Within r2SCAN, Mo substituting for Al at the Σ3 (111)[1-10] symmetric tilt grain boundary in CsCl-type NiAl (substituting on the most compressed Al site, one solute atom per 0.57 nm²) (remark: not checked against measurements) is found to have a segregation energy from substitutional solution in the NiAl bulk (negative when the solute is bound) of 0.00 eV.